First-principles data

We ran r2SCAN on tetragonal CuAg2AsSe4 (I-4) and found that its electron-phonon coupling λ with 0.1 holes per atom in r2SCAN is 0.61, its logarithmic mean energy of the phonons that couple with 0.1 holes per atom in r2SCAN is 6.4 meV, its superconducting temperature by anisotropic theory with 0.1 holes per atom in r2SCAN is 1.7 K and its superconducting temperature with 0.1 holes per atom in r2SCAN is 1.5 K.

We ran r2SCAN on monoclinic SnHgAg2Te2Se2 (C2) and found that its electron-phonon coupling λ with 0.1 holes per atom in r2SCAN is 0.40, its logarithmic mean energy of the phonons that couple with 0.1 holes per atom in r2SCAN is 5.1 meV, its superconducting temperature by anisotropic theory with 0.1 holes per atom in r2SCAN is 0.2 K and its superconducting temperature with 0.1 holes per atom in r2SCAN is 0.2 K.

We ran r2SCAN on triclinic SnCdGeAsP (P1) and found that its electron-phonon coupling λ with 0.1 holes per atom in r2SCAN is 0.31, its logarithmic mean energy of the phonons that couple with 0.1 holes per atom in r2SCAN is 11.2 meV, its superconducting temperature by anisotropic theory with 0.1 holes per atom in r2SCAN is 0.0 K and its superconducting temperature with 0.1 holes per atom in r2SCAN is 0.0 K.

We ran r2SCAN on triclinic ZnCd2BeAs8 (P1) and found that its electron-phonon coupling λ with 0.1 holes per atom in r2SCAN is 0.96, its logarithmic mean energy of the phonons that couple with 0.1 holes per atom in r2SCAN is 10.5 meV, its superconducting temperature by anisotropic theory with 0.1 holes per atom in r2SCAN is 8.4 K and its superconducting temperature with 0.1 holes per atom in r2SCAN is 7.7 K.

When ErHPo (P-6m2) is calculated with r2SCAN, the electron-phonon coupling λ with 0.1 holes per atom in r2SCAN is 1.10, the logarithmic mean energy of the phonons that couple with 0.1 holes per atom in r2SCAN is 10.2 meV, the superconducting temperature by anisotropic theory with 0.1 holes per atom in r2SCAN is 10.5 K and the superconducting temperature with 0.1 holes per atom in r2SCAN is 8.6 K.

We ran r2SCAN on Ag2HgSiTe2Se2 (C2) and found that its electron-phonon coupling λ with 0.1 holes per atom in r2SCAN is 0.58, its logarithmic mean energy of the phonons that couple with 0.1 holes per atom in r2SCAN is 4.8 meV, its superconducting temperature by anisotropic theory with 0.1 holes per atom in r2SCAN is 1.0 K and its superconducting temperature with 0.1 holes per atom in r2SCAN is 0.9 K.

We ran r2SCAN on orthorhombic Sb2Se3 (Pnma) (remark: the doped crystal may be unstable) and found that its electron-phonon coupling λ with 0.1 holes per atom in r2SCAN is 1.02, its logarithmic mean energy of the phonons that couple with 0.1 holes per atom in r2SCAN is 6.7 meV, its superconducting temperature by anisotropic theory with 0.1 holes per atom in r2SCAN is 6.3 K and its superconducting temperature with 0.1 holes per atom in r2SCAN is 5.8 K.

We ran r2SCAN on Cu2InGaS4 (I-42m) and found that its electron-phonon coupling λ with 0.1 holes per atom in r2SCAN is 0.17, its logarithmic mean energy of the phonons that couple with 0.1 holes per atom in r2SCAN is 14.4 meV, its superconducting temperature by anisotropic theory with 0.1 holes per atom in r2SCAN is 0.0 K and its superconducting temperature with 0.1 holes per atom in r2SCAN is 0.0 K.

We ran r2SCAN on rhombohedral InHgPSe (R3m) and found that its electron-phonon coupling λ with 0.1 holes per atom in r2SCAN is 0.22, its logarithmic mean energy of the phonons that couple with 0.1 holes per atom in r2SCAN is 8.6 meV, its superconducting temperature by anisotropic theory with 0.1 holes per atom in r2SCAN is 0.0 K and its superconducting temperature with 0.1 holes per atom in r2SCAN is 0.0 K.